Simulation summary

When MgHf<sub>2</sub>O<sub>5</sub> (No. 63) (at the lattice parameters of MgTi<sub>2</sub>O<sub>5</sub>) is calculated with r2SCAN meta-GGA, the mean distance to the nearest neighbour is 1.920 Å and the mean distance from the Hf site to its 6 nearest neighbours is 2.011 Å.
When wurtzite InP (No. 186) (+1.6% [1-100] uniaxial strain, lateral dimensions fixed) is calculated with DFT (PBEsol), the mean distance to the nearest neighbour is 2.556 Å, the shortest distance from P to its first shell of neighbours is 2.556 Å and the longest distance from P to its first shell of neighbours is 2.563 Å.
We ran r2SCAN meta-GGA on BaGa2H2 (P-3m1) (remark: doubtful) and found that its mean distance to the nearest neighbour is 1.876 Å.
When HfZr<sub>2</sub>NbO<sub>8</sub> (No. 115) (biaxially strained by +3% in the (110) plane, cell otherwise fixed) is calculated with DFT (PBEsol), the mean distance to the nearest neighbour is 2.064 Å, the shortest distance from Zr to its first shell of neighbours is 2.072 Å and the longest distance from Zr to its first shell of neighbours is 2.075 Å.